Compound, Symmetry, Case, Functional, Remark, Work function [eV]
magnesium hafnium arsenide (MgHfAs2), -, "film, in (11-20) orientation,, about 8 Å thick (on the ordered crystal's own axes), with Bi for the outermost As", DFT (LDA), -, 4.45
TaSSe, "R3m, rhombohedral", "two-dimensional crystal, 1 layer", DFT (LDA), doubtful, 6.01